Computed values

compound & space group & method & result \\
\hline
Sr3AsBr3 & Pm-3m & r2SCAN+SOC & direction-averaged hole mass m$_{h}$ (harmonic mean) 0.404 m_0 \\
BaCaZn2Si2 & P-3m1 & hybrid DFT (HSE06) & elastic modulus C$_{33}$ 64.61 GPa; elastic modulus C$_{44}$ 38.75 GPa; Poisson's ratio (Voigt–Reuss–Hill average) 0.180; speed of sound (longitudinal, polycrystalline) 5.035 km/s; S-wave velocity of the polycrystalline material 3.144 km/s; Debye temperature derived from elastic moduli 357.4 K \\